Simulation summary

Calculations on WSi2 in I4/mmm (0.2 at.% excess Si) with r2SCAN + dilute-defect thermodynamics (remark: this method missed its lab check on diffusion in compounds; a lower path may exist; uses lower magnetic states in which it wasn't relaxed; may not be converged with the cell's size) yield an effective E_a of diffusion by the divacancy mechanism at 300 °C, basal plane, sum of formation and migration energies of 6.88 eV.